{"compound": "cubic diamond (carbon)", "system": "point defect N_i, charge +1", "method": "DFT (r2SCAN)", "remark": "such values missed their lab check", "average initial-state C 1s core-level shift (CLS, binding-energy scale) from pristine bulk for 2 atoms in the shell 2.6 Å from the defect center, lower in value of the shell's 2 environments [eV]": 1.08, "C 1s BE(defective) − BE(pristine), initial state only, 2-atom mean for the higher-valued of 2 kinds of site at 2.6 Å from the defect centre [eV]": 1.25, "ΔEB(C 1s) relative to the perfect crystal (initial state, mean of 2 atoms 3.1 Å from the defect centre) [eV]": 1.14}
{"compound": "4H-SiC", "space_group": "P63mc", "system": "interstitial C next to interstitial C, 4H polytype, charge 0, on the C site with 4 Si at 1.88 to 1.90 Å", "method": "DFT (r2SCAN)", "remark": "such values missed their lab check", "C 1s binding energy shift from the defect-free crystal in the initial-state approximation, for one atom 0.7 Å from the defect centre (lower value of 2 site types at this distance) [eV]": -0.20, "initial-state C 1s core-level binding energy shift relative to the pristine crystal for an atom 0.7 Å from the defect center (higher value of 2 inequivalent site types at that distance) [eV]": 0.28, "defect-induced change in the 1s binding energy of one carbon atom 1.8 Å from the center of the defect (initial-state model, relative to the perfect crystal) [eV]": -0.56, "defect-induced change in the 1s binding energy of one carbon atom 2.0 Å from the center of the defect (initial-state model, relative to the perfect crystal) [eV]": -0.20, "ΔEB(C 1s) relative to the perfect crystal (initial state, mean of 2 atoms 2.7 Å from the defect centre) [eV]": -0.16, "ΔEB(C 1s) relative to the perfect crystal (initial state, mean of 2 atoms 3.0 Å from the defect centre) [eV]": -0.27}